Ga<sub>3</sub>Al<sub>3</sub>N<sub>5</sub>As (space group Cm), -2% equibiaxial strain in (010) | DFT-PBE | volume: 12.5 Å³ per atom
Mg<sub>3</sub>ZnO<sub>4</sub> (space group Cmmm) | DFT-PBE | volume: 9.8 Å³ per atom